Calculated properties

r²SCAN+D3(BJ)-ATM run on Al2NbO8Ta in Cm, germanium substitutional on aluminum (site 1 of 2), 1 in every 6 substituted (remark: doubtful: it includes the strain energy of another functional's geometry) finished: substitution energy = 5.81 eV
PW91 run on Cr2MoSi6 in C222, tantalum substitutional on molybdenum, 1 in every 4 substituted (remark: doubtful: it includes the strain energy of another functional's geometry) finished: substitution energy = 0.42 eV